Calculated properties

Compound; Space group; Functional; Elastic Debye temperature [K]
monoclinic Br3Cl2In3Tl2; Cm, #8; PET-MAD-S 1.6 (machine-learned potential); 101.5